Calculated properties

At the r2SCAN meta-GGA level, intermetallic FeAl (Pm-3m, no. 221) (in shear on (112) along [-1-11], other stresses relaxed) (remark: a lower, probably false magnetic state was set aside; run without spin, though a magnetic state lies lower at the highest stress) shows a strain normal to the plane (at 1.4% shear strain) of 0.2 %, a strain normal to the plane (at 3.5% shear strain) of 0.6 % and a strain normal to the plane (at 7% shear strain) of 1.2 %.
According to HSE06 hybrid DFT, the Bi_Si defect in Si2N2O (Cmc21, no. 36) (charge 0, spin 1/2, about C1 symmetry, nucleus: N with 2 Si at 1.70 to 1.71 Å and 1 Bi at 2.10 Å, 3.35 Å from the atom with the most spin) has an isotropic ¹⁴N hyperfine coupling a of 19.6 MHz, an axial ¹⁴N hyperfine coupling b (A∥ = a + 2b) of 4.89 MHz, a quadrupole coupling eQVzz/h of ¹⁴N of -2.54 MHz, a field-gradient asymmetry η of 0.62, a net spin on the atom (in its Voronoi cell) of 0.086 electrons and a net s spin on the atom (in its PAW sphere) of 0.008 electrons.
At the r2SCAN meta-GGA level, the Au_i defect in corundum (Al2O3) (in the lowest form on its migration path) (remark: not checked against measurements) shows a relaxation volume (charge +1, Fermi level at the valence band top) of 24.5 Å³ and a relaxation volume (charge +1, Fermi level at the conduction band bottom) of 32.4 Å³.
According to r2SCAN meta-GGA, wurtzite Al0.67Sc0.33N with Zn on 2.08% of the cation sites and O on 2.08% of the anion sites (stress-free, one quasi-random Al31Sc16ZnN47O cell, uniform polarization reversal through the layered hexagonal structure) (remark: not checked against measurements) has a switching barrier of 89.8 meV per formula unit and an energy of the reversed state relative to the start, with the dopants left in place of 5.8 meV per formula unit.
According to r2SCAN meta-GGA, an In atom (bonded to 5 O; 3.58 Å from the defect) at an O vacancy holding one H (charge -1; as H on metal; the missing O was bonded to 2 In and 2 Zn; nearest metals In at 1.9 Å, Zn at 2.1 Å, Zn at 2.1 Å, In at 2.2 Å and Zn at 3.5 Å) in amorphous In-Zn oxide (In:Zn = 1:2) (remark: such values missed their lab check, which had only other elements; a learned potential made the glass; it may ionize in a larger cell; metals trap two of the electrons, and in HSE06 such forms are almost never as stable as charge +1; the sign means little, as η is near 1) has a quadrupole coupling C_Q of ¹¹⁵In of 173 MHz and a field-gradient asymmetry η of 0.94.
According to B3LYP-D4/C-PCM, the third transition state in the aqueous cleavage of the Si-O bond of Si(OSiH3)(OH)F-OSiH3 (a cluster model of SiO2) by HF with H3PO4 (3 further explicit waters, etchant at 1 mol/L, its parts already together, associative path; at this point: Si-O breaks) has a Si-O distance (bond to the leaving group) of 2.222 Å and a magnitude of the imaginary frequency of 149 cm-1.
At the r²SCAN-D4//ωB97X-D3(BJ) level, the gas-phase reaction Mo(CH2CHCH2)4 + SiH3N(CH3)2 → Mo(CH2CHCH2)3(N(CH3)2) + SiH3CH2CHCH2 (remark: not checked against measurements; part of the path wasn't followed, so the barrier may be higher) shows an activation enthalpy at 298 K (from separated reactants, singlet path) of 207.8 kJ/mol.
According to PBEsol on HSE06 geometries, Li_i-Lu_Hf in monoclinic HfO2 (P21/c, no. 14) (charge +1, spin 1/2, about C1 symmetry, nucleus: O with 3 Hf at 2.05 to 2.15 Å, 2.7 Å from the atom with the most spin) has an isotropic ¹⁷O hyperfine coupling a of -4.34 MHz, an axial ¹⁷O hyperfine coupling b (A∥ = a + 2b) of -9.93 MHz, a quadrupole coupling eQVzz/h of ¹⁷O of 0.77 MHz and a net spin on the atom (in its Voronoi cell) of 0.063 electrons.